{"formula": "interface between Si4O5N2 and Si(001)", "case": "Si dangling bond (backed by three Si, a centre of the Pb family) with added SH near the interface, located in Si, interface 1 at a distance of 0.9 Å", "xc": "HSE06", "remark": "one site in one model", "total spin magnetisation in charge state 0 [μ_B]": 0.00}
{"formula": "interstitial H near the interface of Al2O3 on Al0.25Ga0.75N(0001)", "case": "4.8 Å into the amorphous Al2O3 from interface 1, the Ga face, (0001), of Al0.25Ga0.75N against Al2O3, bonded to 1 O at charge +1, bonded to 1 Al at charge -1", "xc": "HSE06", "remark": "one site in one model", "total spin magnetisation in charge state +1 [μ_B]": 0.00, "shortest interatomic distance from the H atom to a bonded neighbour, O, charge state +1 [Å]": 0.985, "IAO charge of the H atom, charge state +1 [e]": 0.37}
{"formula": "O vacancy decorated with 2 F atoms near the (001) interface of monoclinic HfO2 on amorphous SiO2", "case": "z = 1.5 Å into m-HfO2, with z = 0 at interface 1", "xc": "HSE06", "remark": "one site in one model", "total spin magnetisation in charge state -2 [μ_B]": 0.00}
{"formula": "a Si dangling bond (backed by three Si) with added O near the interface of HfSiO4 on Si(001)", "case": "0.6 Å into the Si from interface 2, the lower (001) face of Si against HfSiO4", "xc": "HSE06", "remark": "one site in one model; the passivant also bonds to other atoms", "total spin magnetisation in charge state -1 [μ_B]": 0.00, "shortest interatomic distance from the O atom to a bonded neighbour, Si, charge state -1 [Å]": 1.633, "IAO charge of the O atom, charge state -1 [e]": -0.90}
{"formula": "V_Si near the interface of SiO2 on polar 4H-SiC surfaces (interface model 3)", "case": "3.2 Å inside 4H-SiC from interface 1, where its Si face (0001) meets SiO2, site bonded to 4 C", "xc": "HSE06", "remark": "one site in one model", "total spin magnetisation in charge state -2 [μ_B]": 2, "shortest C···C separation across the vacancy, charge state -2 [Å]": 3.29, "largest Hirshfeld atomic magnetic moment, on C, in charge state -2 [μ_B]": 0.47}
{"formula": "one Cl atom on free-standing monolayer h-BN with a single B vacancy whose 3 rim atoms are replaced by O", "case": "at the landing position", "xc": "HSE06-D3(BJ) on r2SCAN+rVV10 geometries", "net spin magnetic moment μs [μ_B]": 1, "computed Γ–Γ electronic gap with 71 membrane atoms per supercell [eV]": 1.87}
{"formula": "oxygen vacancy near the HfO2/Ge(001) interface", "case": "0.4 Å into the amorphous HfO2 from interface 1, the upper (001) face of Ge against HfO2, at a site bonded to 2 Ge + 1 Hf", "xc": "HSE06", "remark": "one site in one model", "total spin magnetisation in charge state 0 [μ_B]": 0.00, "shortest Ge···Ge separation across the vacancy, charge state 0 [Å]": 2.56}
{"formula": "interstitial H near the a-La2O3/a-SiO2 interface", "case": "z = 3.5 Å into a-SiO2 (z = 0 at interface 2), nearest bonded atoms 1 O at q = +1 and 1 Si at q = -1", "xc": "HSE06", "remark": "one site in one model", "total spin magnetisation in charge state 0 [μ_B]": 1, "IAO charge of the H atom, charge state 0 [e]": 0.01, "largest Hirshfeld atomic magnetic moment, on H, in charge state 0 [μ_B]": 0.84}
{"formula": "Hf on Si's site near the interface of orthorhombic Hf0.5Zr0.5O2(100) on amorphous SiO2", "case": "2.1 Å into the amorphous SiO2 from interface 2, at a site bonded to 4 O", "xc": "HSE06", "remark": "one site in one model; its depth differs with its charge", "total spin magnetisation in charge state +2 [μ_B]": 0.00, "shortest interatomic distance from the Hf atom to a bonded neighbour, O, charge state +2 [Å]": 1.922, "IAO charge of the Hf atom, charge state +2 [e]": 1.67}
{"formula": "O on N's site with added H near the interface of Si3N4 on the polar faces of GaN", "case": "1.4 Å into the GaN from interface 1, the Ga face, (0001), of GaN against Si3N4", "xc": "HSE06", "remark": "one site in one model", "total spin magnetisation in charge state 0 [μ_B]": 0.00}